Calculated properties

| formula | symmetry | method | volume per atom [Å^3/atom] |
|---|---|---|---|
| monoclinic SrCd2F6 | C2/m, No. 12 | SevenNet-0 (machine-learned potential) | 18.1 |
| monoclinic Ag7Al3 | C2/m, No. 12 | SevenNet-l3i5 (machine-learned potential) | 17.2 |